First-principles data

Compound	Space group	Theory	Remark	Formation energy from the elements [eV per atom]
Si3C2Ge	P3m1	LAK	doubtful: it includes the strain energy of another functional's geometry	0.25